Simulation summary

| compound | symmetry | theory | remark | energy of mixing from TaCo2 and TaRu2 in the Fd-3m structure [meV/atom] |
|---|---|---|---|---|
| RuCoTa | Imma | DFT (PBEsol) | doubtful: the cell and its end members may not have kept one structure | -12.16 |